Computed values

## HgNa2Se4Sn in I-4
N12 results
remark: doubtful
mean high-frequency relative permittivity: 5.887
directionally averaged long-wavelength refractive index: 2.426

## O2Sn in P3221
DFT (PBEsol) results
mean high-frequency relative permittivity: 3.909
directionally averaged long-wavelength refractive index: 1.977
birefringence (ne − no): 0.051
measured: O2Sn (P42/mnm): electronic permittivity 4.1 (approximate value); O2Sn (cassiterite (tetragonal), P42/mnm): size of the birefringence 0.096; O2Sn (rutile, P42/mnm): refractive index 2.006

## AsBe2P3Si2 in C2
DFT (PBEsol) results
remark: doubtful
mean high-frequency relative permittivity: 10.07
directionally averaged long-wavelength refractive index: 3.173

## BeS2Te2Zn3 in Amm2
EV93 results
mean high-frequency relative permittivity: 6.553
directionally averaged long-wavelength refractive index: 2.560

## CsN2V in Fd-3m
r2SCAN meta-GGA results
remark: doubtful: two programs disagree under PBEsol
mean high-frequency relative permittivity: 12.99
directionally averaged long-wavelength refractive index: 3.604

## Ba3O2P2Se6 in P-3m1, biaxially strained by +1.5% in the (0001) plane
DFT (PBEsol) results
remark: doubtful
mean high-frequency relative permittivity: 5.376
directionally averaged long-wavelength refractive index: 2.319

## BGa2As2Sb in P3m1
DFT (PBEsol) results
remark: doubtful
mean high-frequency relative permittivity: 13.39
directionally averaged lattice thermal conductivity κL at 300 K: 35.00 W/(m·K)
lattice thermal conductivity perpendicular to the c axis at 300 K: 38.72 W/(m·K)
c-axis lattice thermal conductivity at 300 K: 27.56 W/(m·K)
Tr(κL)/3 at 300 K with zero isotopic mass variance: 36.08 W/(m·K)
directionally averaged long-wavelength refractive index: 3.660

## Cd2InNaS4 in I-42m
HLE16 results
mean high-frequency relative permittivity: 3.952
directionally averaged long-wavelength refractive index: 1.988

## Na5LiO6 in Cm
DFT (PBEsol) results
mean high-frequency relative permittivity: 2.540
directionally averaged long-wavelength refractive index: 1.594

## BiO4Sb in I41/a
DFT (PBEsol) results
mean high-frequency relative permittivity: 6.076
directionally averaged long-wavelength refractive index: 2.465
birefringence (ne − no): -0.030

## CdMgS2Te2Zn2 in P2
r2SCAN meta-GGA results
mean high-frequency relative permittivity: 6.105
directionally averaged long-wavelength refractive index: 2.471

## Ba3OSSe3Si in Cm
AK13 results
mean high-frequency relative permittivity: 4.118
directionally averaged long-wavelength refractive index: 2.029

## Ga2SSe2 in Cm
DFT (PBEsol) results
remark: doubtful
mean high-frequency relative permittivity: 7.858
directionally averaged long-wavelength refractive index: 2.803

## orthorhombic KNbO3
r²SCAN+D3(BJ) results
mean high-frequency relative permittivity: 4.979
directionally averaged long-wavelength refractive index: 2.231
measured: electronic permittivity 4.5 (single crystal, at 1060 nm, square of refractive index at 1.06 um), refractive index 2.3

## AgInGeTe2S2 in C2
r2SCAN meta-GGA results
mean high-frequency relative permittivity: 7.519
directionally averaged long-wavelength refractive index: 2.742

## H6IrK2Na in Fm-3m
DFT-LDA results
mean high-frequency relative permittivity: 3.663
directionally averaged long-wavelength refractive index: 1.914
birefringence (ne − no): 0.000

## N4NbO4Ta3 in P1
r²SCAN+D3(BJ)-ATM results
mean high-frequency relative permittivity: 8.293
directionally averaged long-wavelength refractive index: 2.880

## AlCuTe4Zn2 in I-42m
EV93 results
mean high-frequency relative permittivity: 8.399
directionally averaged long-wavelength refractive index: 2.898

## Ca4NSbTe in Cmcm
DFT (PBEsol) results
remark: doubtful
mean high-frequency relative permittivity: 8.630
directionally averaged lattice thermal conductivity κL at 300 K: 3.623 W/(m·K)
Tr(κL)/3 at 300 K with zero isotopic mass variance: 3.660 W/(m·K)
directionally averaged long-wavelength refractive index: 2.938

## AlGa3S4 in C2
EV93 results
mean high-frequency relative permittivity: 7.188
directionally averaged long-wavelength refractive index: 2.681

## delafossite CuO2Y in R-3m
AM05 results
mean high-frequency relative permittivity: 4.920
directionally averaged long-wavelength refractive index: 2.218
birefringence (ne − no): -0.124

## ORb2Se2Zn2 in C2/m
r2SCAN meta-GGA results
mean high-frequency relative permittivity: 4.359
directionally averaged long-wavelength refractive index: 2.088

## Ga3AlPAs3 in Pmm2, -1.5% uniaxial strain along [010]
r²SCAN+D3(BJ) results
mean high-frequency relative permittivity: 10.05
directionally averaged long-wavelength refractive index: 3.170

## B2O6PbSn in R-3, uniaxial strain ε = +3% along [0001]
DFT-LDA results
mean high-frequency relative permittivity: 3.975
directionally averaged long-wavelength refractive index: 1.994
birefringence (ne − no): -0.079

## AgAuCs2KP2Rb in P1
r2SCAN meta-GGA results
remark: doubtful
mean high-frequency relative permittivity: 6.059
directionally averaged long-wavelength refractive index: 2.461

## MgS4TeZn4 in P1
r2SCAN meta-GGA results
mean high-frequency relative permittivity: 5.544
directionally averaged long-wavelength refractive index: 2.355

## BiK2S3SeY in Pm
r2SCAN meta-GGA results
mean high-frequency relative permittivity: 5.636
directionally averaged long-wavelength refractive index: 2.374

## Ag3LiS4Ti in P-43m
DFT (PBEsol) results
mean high-frequency relative permittivity: 6.071
directionally averaged long-wavelength refractive index: 2.464
birefringence (ne − no): 0.000

## BBaTe3 in P1
r2SCAN meta-GGA results
remark: doubtful
mean high-frequency relative permittivity: 6.444
directionally averaged long-wavelength refractive index: 2.538

## Mg3HgO4 in Imm2
DFT (PBEsol) results
remark: doubtful
mean high-frequency relative permittivity: 4.335
directionally averaged long-wavelength refractive index: 2.082

## CdIn2Se4 in P-42m
AM05 results
remark: doubtful
mean high-frequency relative permittivity: 7.540
directionally averaged long-wavelength refractive index: 2.746

## Cd2MgSTe2 in I-4m2
DFT (PBEsol) results
remark: doubtful
mean high-frequency relative permittivity: 6.908
directionally averaged lattice thermal conductivity κL at 300 K: 4.394 W/(m·K)
lattice thermal conductivity perpendicular to the c axis at 300 K: 4.989 W/(m·K)
Tr(κL)/3 at 300 K with zero isotopic mass variance: 4.479 W/(m·K)
directionally averaged long-wavelength refractive index: 2.628